Computed values

[DFT-r2SCAN] Cr1 Li2 Na1 O4 (I-42m), at 7.5 GPa: a-axis length = 4.980 Å, cell length c = 6.388 Å, ρ = 3.204 g cm⁻³, nearest-neighbor distance averaged over all atoms = 1.832 Å, shortest center-to-vertex distance in the Li coordination polyhedron = 1.904 Å, first-shell Li bond distance (max.) = 1.904 Å